First-principles data

| compound | space group | case | functional | strain energy per atom [meV per atom] | mean in-plane normal stress in the tension-positive convention [GPa] |
|---|---|---|---|---|---|
| Mo2GaC MAX phase | P63/mmc | +1.5% biaxial strain in the (0001) plane, other dimensions held | PET-OMat-S (machine-learned potential) | 6.820 | 5.292 |